Zn4SeSTe2 [Ama2] / r2SCANh / calculated band gap 2.00 eV
sodium gold gallium fluoride (Na₂AuGaF₆) [C2/m, monoclinic], (100) in-plane biaxial strain of -0.5% / HSE06 hybrid DFT / calculated band gap 4.50 eV